DFT results

* B4 zinc(II) oxide, Li–Li complex (LiZn–LiZn), charge -1, spin 1/2, about C1 symmetry, nucleus: Zn with 4 O at 1.93 to 1.99 Å, 3.55 Å from the atom with the most spin: r2SCAN on HSE06 geometries eQV_zz/h (⁶⁷Zn) -8.82 MHz, N↑ − N↓ in the atom's Voronoi cell 0.001 electrons
* wurtzite AlN in P63mc, Hf on Al's site next to Zn on Al's site, charge -1, spin 1/2, about Cs symmetry, nucleus: Zn with 4 N at 2.00 to 2.05 Å, part of the defect, 3.05 Å from the atom with the most spin: DD-PBE0 on HSE06 geometries (remark: the sign means little, as η is near 1) eQV_zz/h (⁶⁷Zn) -8.04 MHz
* rutile stannic oxide, Zn–Zn complex (ZnSn–ZnSn), charge -3, spin 1/2, about Cs symmetry, nucleus: Zn with 6 O at 2.05 to 2.21 Å, part of the defect, 2.21 Å from the atom with the most spin: r2SCAN on HSE06 geometries eQV_zz/h (⁶⁷Zn) 8.22 MHz, N↑ − N↓ in the atom's Voronoi cell 0.000 electrons
* sapphire (aluminum oxide), Zn–Zn complex (ZnAl–ZnAl), charge +1, spin 3/2, about C1 symmetry, nucleus: Zn with 6 O at 1.92 to 2.08 Å, part of the defect, 1.99 Å from the atom with the most spin: HSE06 hybrid DFT (remark: the ground state is unsure) eQV_zz/h (⁶⁷Zn) -17.4 MHz, EFG asymmetry parameter η 0.52, N↑ − N↓ in the atom's Voronoi cell 0.140 electrons, spin-up minus spin-down s occupation in the atom's PAW sphere -0.025 electrons, p contribution to the site's PAW-sphere spin magnetisation -0.021 electrons, integrated d spin density inside the atomic PAW sphere 0.188 electrons
* monoclinic gallium(III) oxide, In–Zn complex (InGa–ZnGa), charge 0, spin 1/2, on the Ga site with 4 O at a mean 1.84 Å and the Ga site with 6 O at a mean 2.00 Å, about Cs symmetry, nucleus: Zn with 4 O at 1.88 to 2.02 Å, part of the defect, 2.02 Å from the atom with the most spin: DD-PBE0 on HSE06 geometries eQV_zz/h (⁶⁷Zn) 28.7 MHz, N↑ − N↓ in the atom's Voronoi cell 0.015 electrons